First-principles data

We ran mBEEF on Ir3Si(101) [I4/mcm] (6.6 Å thick film) and found that its work function is 5.29 eV.
When Ag3Cs3P2 [R-3m] is calculated with DFT-HSE06, the GH is 7.24 GPa, the polycrystalline Young's modulus (Hill) is 19.41 GPa, the C11 is 30.47 GPa, the C12 is 10.31 GPa, the C13 is 16.62 GPa and the C33 is 39.33 GPa.
When substitutional indium on the silicon site in Cu3Si (tricopper silicide) [C2/m] (1 out of 8) is calculated with DFT (LDA), the electronic density of states near the Fermi level (within about 0.4 eV) is 0.299 states/eV per atom.
When Ag5Au6Cu [Immm] is calculated with DFT-PBEsol (remark: without LO-TO splitting), the maximum zone-center phonon frequency (no LO-TO splitting) is 171 cm⁻¹.
We ran DFT-HSE06 on P substituting for S (next to 6 Mg) in MgPbSSe [P-6m2] (1 in 8) (remark: doubtful) and found that its net magnetic moment of the simulation cell (spin only) is 0.500 μ_B and its largest atomic spin magnetic moment is 0.168 μ_B.
We ran DFT-r2SCAN on the (11-20) surface of Sc4Zn3Al [R-3m] (9.4 Å film) and found that its electronic density of states near the Fermi level (within about 0.2 eV) is 0.997 states/eV per atom.
When Sc3BC3 [P4/mmm] is calculated with PET-OMat-S (machine-learned potential), the formation energy per atom is -0.59 eV atom⁻¹.
We ran PET-OMat-S+D3(BJ) (machine-learned potential) on CdSeTe4Zn4(11-20) [R3m] (4.3 Å thick film) and found that its surface formation energy is 0.35 J m-2.
When Pb substituting for Mg in MgTi4InC2 [P-6m2] (1 in 4) is calculated with DFT-r2SCAN, the a-axis lattice constant is 3.122 angstrom, the cell length c is 14.39 angstrom, the average distance from the dopant site to its 12 nearest neighbors is 3.118 angstrom and the relative change in volume per atom is -0.578 %.
When substitutional bismuth on the selenium site in MgSe4SiTl2 [I-42m] (1 out of 16) is calculated with DFT-r2SCAN, the theoretical largest gap near EF is 0.251 eV and the theoretical HOMO-LUMO energy gap ΔEHL is 0.251 eV.
When a neutral vacancy on the nitrogen sublattice (site 4 of 5) in N5NbTa2V2 [P3m1] (supercell size: 40 atoms) is calculated with DFT-r2SCAN (remark: doubtful), the average outward relaxation of the first-neighbor shell around the defect is 0.029 angstrom and the largest displacement of a host atom is 0.061 angstrom.
When a neutral Zn vacancy in Co4ZnGa3 [P4/mmm] (32-atom cell) is calculated with DFT-r2SCAN (remark: doubtful: the average over energy may be far from the value at the Fermi level itself, and can even change the other way), the electronic density of states near the Fermi level (within about 0.4 eV) is 0.562 states/eV per atom.
When MgSTe3Zn3 [Amm2] is calculated with DFT-r2SCAN, the a-axis lattice constant is 4.259 angstrom, the cell length b is 8.533 angstrom and the cell length c is 12.07 angstrom.
When a neutral N interstitial in PdCu3 [P63/mmc] (24-atom cell, Pd-rich) is calculated with DFT-PBEsol (remark: doubtful), the E_form is 1.37 eV.
When Nb4Rh(10-11) [R-3m] (11.4 Å thick film) is calculated with DFT-HSE06, the electronic density of states near the Fermi level (within about 0.2 eV) is 0.769 states/eV per atom.
We ran MACE-MPA-0 (machine-learned potential) on Al2Ga3Y [P-3m1] (remark: without LO-TO splitting) and found that its maximum zone-center phonon frequency (no LO-TO splitting) is 242 cm⁻¹.
When substitutional cadmium on the gold site (next to 2 In, 2 Sb and 2 Sn) in Au4InSb2Sn [I4/mmm] (1 out of 16) is calculated with DFT-HSE06, the electronic density of states near the Fermi level (within about 0.4 eV) is 0.400 states/eV per atom.
We ran DFT-HSE06 on a neutral Mg-on-Ni antisite in Mg2Ni3B [R-3m] (24-atom cell) and found that its electronic density of states near the Fermi level (within about 0.4 eV) is 0.289 states/eV per atom.
We ran DFT-PBEsol on a neutral vacancy on the hafnium sublattice in HfN2Sc [R-3m] (relative to the pure elements, supercell of 28 atoms) and found that its E_form is 4.03 eV.
We ran SevenNet-0 (machine-learned potential) on a neutral phosphorus-on-gallium antisite (site 3 of 6) in Ga6InP3Sb4 [Cm] (relative to the pure elements, supercell of 42 atoms) and found that its E_form is 1.00 eV.
We ran HSE06@PBE on the (001) surface of scheelite-type BaWO4 [I41/a] (6.3 Å film) and found that its CBM depth below vacuum is 1.49 eV.
When substitutional vanadium on the silver site in AgInSe2 (silver indium diselenide) [R-3m] (1 out of 7) is calculated with DFT-HSE06 (remark: doubtful: the moment doesn't fit the electron count, so bands are partly filled on this k-mesh), the theoretical HOMO-LUMO energy gap ΔEHL is 0.000 eV, the net magnetic moment of the simulation cell (spin only) is 3 μ_B and the largest atomic spin magnetic moment is 2.748 μ_B.
We ran DFT-r2SCAN on the (001) face of CrBr2 (chromium dibromide) [P42/mnm] (7.5 Å thick film) and found that its ionization potential (IP) is 5.62 eV.
When the (110) surface of V3Cr5 [P4/mmm] (8.1 Å film) is calculated with DFT (LDA), the electronic density of states near the Fermi level (within about 0.2 eV) is 0.957 states/eV per atom.